Calculated properties

| compound | symmetry | case | theory | remark | result |
|---|---|---|---|---|---|
| amorphous multicomponent oxide with In, Ga and Zn cations in a mole ratio of 2:1:1 | - | Ga atom (bonded to 4 O at 1.81 to 1.89 Å), defect-free, melt-quenched sample 6 | r2SCAN | such values missed their lab check; a learned potential made the glass | ⁷¹Ga NMR quadrupolar coupling parameter C_Q 20.7 MHz; EFG asymmetry parameter η 0.73 |
| interstitial B at the coincidence interface of Si-terminated CoSi2(111) with Ta-terminated WC-type TaN(0001) | - | one solute atom per 0.86 nm², matched at 7:12 surface cells, rotated by 10.9°, TaN strained by -2.2% and -2.2% | r2SCAN | this method missed its lab check; an idealized interface, with no sites tried inside the TaN; the conductor would break within itself first | Rice-Wang strengthening energy per solute atom (positive = strengthening, negative = embrittling), solute remaining on the CoSi₂ surface 0.67 eV; change in ideal work of separation per unit area on solute segregation, solute remaining on the CoSi₂ surface 0.13 J m⁻² |
| diamond cubic elemental silicon | No. 227 | Be at a substitutional site (Be(Si)), total magnetic moment 0 μB for q = 0 and 1 μB for q = -1 | HISS | the spin is unsure | configuration coordinate displacement ΔQ for the 0/-1 transition 1.55 amu^½ Å; maximum displacement of any atom between the q = 0 and q = -1 geometries 0.23 Å |
| isolated Mo adatom on Cu(100) whose top layer contains Pd at a fraction of 1/4 | - | - | transition-state theory on RPBE with r2SCAN+rVV10's prefactor | not checked against measurements; the added element's arrangement is assumed; the prefactor is assumed, and may be tenfold off | exchange rate per path with a surface atom at 25 °C 380 s⁻¹; exchange rate per path with a surface atom at 100 °C 37000 s⁻¹; exchange rate per path with a surface atom at 250 °C 6.7e+06 s⁻¹; exchange rate per path with a surface atom at 400 °C 1.2e+08 s⁻¹ |
| β-phase ZrF₄(100) | - | reaction Zr* + 4 F* + 2 pyridine(g) → Zr vacancy + ZrF4(py)2(g) (py = pyridine) at a top Zr atom (originally bonded to 6 F), surface unit cell of 1.54 nm² | ωB97M-V//r2SCAN+rVV10 | not checked against measurements | overall reaction energy per removed atom 1.33 eV |
| bare ruthenium(0001) | - | full inhibitor layer of C6H6 (bound by C6H6 → C6H6*), 1.57 nm² periodic slab, molecular surface concentration 2.5 nm⁻² | transition-state theory on r2SCAN+rVV10 | this method missed its lab check on layers' densities and losses | 150 °C rate constant for desorption as the intact molecule, as log10(k/s⁻¹) -4.2; 250 °C rate constant for desorption as the intact molecule, as log10(k/s⁻¹) -0.2; 350 °C rate constant for desorption as the intact molecule, as log10(k/s⁻¹) 2.6; 450 °C rate constant for desorption as the intact molecule, as log10(k/s⁻¹) 4.5 |
| atomic F adsorbed on hydroxylated MgO(111), with 13.1 bridging OH per nm² | - | areal density of adsorbates: 1.09 nm⁻² | RPBE-D3//r2SCAN+rVV10 | not checked against measurements; a self-trapped state could be lower; the gap nearly closes, so it's sensitive to the cell and method; at best metastable, as a reacted form is lower in r2SCAN+rVV10 | adsorption energy, negative when adsorption is favourable -2.30 eV; adsorption energy with respect to 1/2 F₂(g) -1.33 eV |
| a-In-Ga-Zn-O (In:Ga:Zn = 3:1:1) containing an O_i defect | - | at a site where it rests at charge 0 as a peroxide ion, with O bonded to Zn at 2.01 Å, Zn at 2.01 Å, Zn at 2.09 Å, and O bonded to Zn at 1.95 Å, In at 2.42 Å, Zn at 2.46 Å, Fermi level at the conduction band minimum, against ½O2 | r2SCAN | a learned potential made the glass; not checked against measurements, and a related check on crystals missed; a single hole may be bound too weakly; one site in one model | ΔE_f (charge -1) 0.32 eV |
| gold | No. 225 | self-supporting film (orientation (111), thickness 4.05 nm), number of atomic layers N = 17 | PBEsol on rescaled r2SCAN geometries | - | N(E_F) 0.289 states/(eV atom) |
| bare Rh(111) | - | N atom (bonded to N, and to 2 Rh of the surface) of intact adsorbed N2O, coverage 1.01 per nm² | PBEsol ΔSCF on r2SCAN+rVV10 geometries | not checked against measurements; at best metastable, as a reacted form is lower | shift in the nitrogen 1s binding energy with respect to nitrogen bonded to nitrogen in gaseous N₂O, once the adsorbate-free surface's work function is added -5.50 eV |
| hydrogen-covered Si(001)-(2×1) surface, apart from the reaction site, with one germanium atom in the nearest equivalent top-layer site that has no bond to the reaction site | - | reaction Cl* + H* → HCl(g) (recombinative desorption) at neighbouring atoms of two dimers in one row (Si-Cl and Si-H), surface cell area 2.36 nm² | r2SCAN+rVV10 | the saddle may be that of another motion | zero-point correction to the activation barrier -0.06 eV |
| monoclinic hafnium dioxide | No. 14 | C interstitial defect (Cᵢ), charge -1, spin 1/2, about C1 symmetry, nucleus: Hf with 7 O at 2.05 to 2.24 Å, 4.79 Å from the atom with the most spin | HSE06 | this charge is never the stable one | ∫(ρ↑ − ρ↓) dV over the atom's Voronoi cell 0.004 electrons; atomic d spin population ρ_d (PAW sphere) 0.003 electrons |